## Mo$_{2}$GaC MAX phase(10$\bar{1}$0), terminated by Ga (out of Mo$_{2}$Ga) over 2 Mo (out of Mo$_{2}$Ga) and 2 C
DFT-r2SCAN results
workfunction: 4.20 eV

## Ca1 Mn1 Sn1(100) (P4/nmm), terminated by a half-occupied layer of Ca1 Mn1 Sn1 over Ca1 Mn1 Sn1
DFT-r2SCAN results
workfunction: 3.73 eV